Computed values

Crystal & Space group & Case & experimental value & Theory & Remark & Result \\
\hline
Cu$_{4}$P$_{3}$S$_{4}$ & No. 2 & -1.6% biaxial strain in the (001) plane & - & r2SCAN & - & longest distance from Cu to its first shell of neighbours 2.941 Å; strain normal to the (001) plane 1.537 % \\
InGa$_{3}$B$_{4}$Se$_{8}$ & No. 156 & - & - & r²SCAN+D3(BJ) & - & theoretical band gap 0.4 eV \\
K2TiN2 & P-3m1 & +2.4% biaxial strain in the (0001) plane, other dimensions held & - & r²SCAN+rVV10 & - & density of states within about 0.2 eV of the Fermi level 0.479 states/eV per atom; energy relative to the unstrained cell 11.57 meV/atom; mean in-plane stress, positive in tension 4.136 GPa \\
Ti$_{2}$W$_{3}$O$_{12}$ & No. 60 & - & - & r²SCAN+D3(BJ)-ATM & - & magnetic moment 0.1 μB per atom \\
Fe$_{2}$Pt & No. 164 & at 5 GPa & - & PBEsol & - & density of states within about 0.2 eV of the Fermi level 1.204 states/eV per atom; spin polarisation near the Fermi level -75.27 %; largest spin moment on one atom 2.833 μB \\
K$_{4}$Li$_{2}$AlGaP$_{4}$ & No. 23 & -1.5% biaxial strain in the (001) plane & - & HSE06 & - & volume 23 Å³ per atom \\
Ni$_{6}$Mn$_{5}$Fe & No. 12 & - & - & HSE06 & doubtful: it relaxed to a cell whose proportions differ from the given one's by over 8% & volume 13 Å³ per atom \\
Pt$_{5}$Cu$_{7}$ & No. 65 & - & - & r2SCAN & - & density of states within about 0.4 eV of the Fermi level 0.597 states/eV per atom; shear modulus (Hill average) 54.12 GPa; Young's modulus (Hill average) 149.1 GPa; Poisson's ratio (Hill average) 0.378; longitudinal speed of sound in a polycrystal 4.316 km/s; transverse speed of sound in a polycrystal 1.913 km/s \\
HfV$_{2}$C$_{2}$ & No. 12 & C2/m order & - & PBEsol & - & volume 12 Å³ per atom \\
Cu$_{2}$CaSiS$_{3}$Se & No. 8 & - & - & GW (G0W0 from r²SCAN) & - & theoretical smallest direct gap 2.610 eV \\
W$_{6}$PtRh & No. 123 & - & - & PBEsol & - & volume 15 Å³ per atom \\
Mg$_{2}$SiO$_{4}$ (magnesium orthosilicate) & No. 164 & - & Mg2SiO4 (forsterite, Pnma): formation enthalpy -2177 kJ/mol (298.15 K) & SCAN & doubtful: it includes the strain energy of another functional's geometry & formation energy -3.1 eV per atom \\
Ag$_{2}$AuSn$_{4}$ & No. 12 & - & - & r2SCAN & without LO-TO splitting & highest zone-center phonon 147 cm⁻¹ \\
CsAlAsH & No. 156 & +2.4% biaxial strain in the (0001) plane & - & PBEsol & - & hole mass (harmonic mean over directions) 1.698 m_e; energy relative to the unstrained cell 7.358 meV/atom; mean in-plane stress, positive in tension 1.979 GPa \\
Rh$_{3}$NiGa$_{2}$ & No. 164 & - & - & PBEsol+DMFT & - & largest lasting moment of a d shell in the paramagnet 0.576 μB; largest instantaneous moment of a d shell 1.190 μB; mass enhancement of the quasiparticles 1.828 \\
MgCd5S5Se & P3m1 & - & - & mTASK & - & theoretical band gap 2.7 eV \\
XeF$_{2}$ (xenon difluoride) & No. 139 & at 2 GPa & - & HSE06+D3 & - & theoretical band gap 4.4 eV \\
BaNiO3 & Pm-3m & - & - & AM05+U & - & magnetic moment 0.0 μB per atom \\
BaSrZr$_{2}$O$_{6}$ & No. 44 & - & - & r2SCAN & - & theoretical band gap 4.0 eV \\
WVS4 & Cm & on the lattice of WMoS4 & - & rev-vdW-DF2 & - & density of states within about 0.2 eV of the Fermi level 0.514 states/eV per atom \\
ZrPd$_{2}$NiSi$_{4}$ & No. 6 & +2.25% biaxial strain in the (100) plane & - & MS-B86bl & - & theoretical band gap 0.0 eV \\
Cr3Mo3Ge2 & R32 & - & - & PBEsol & - & density of states within about 0.2 eV of the Fermi level 0.663 states/eV per atom \\
FeRh2Ge & I4/mmm & spins up-up-down & FeRh2Ge (L21 type, tetragonally distorted, I4/mmm): saturation moment per atom 0.547 μB (77 K, in 3 kOe field, may be unsaturated) & MGGAC & - & magnetic moment 0.3 μB per atom \\
Cu$_{2}$SnTe$_{3}$ & No. 44 & +1% biaxial strain in the (010) plane & - & SevenNet-l3i5 (machine-learned potential) & - & energy relative to the unstrained cell 1.228 meV/atom; mean in-plane stress, positive in tension 0.671 GPa \\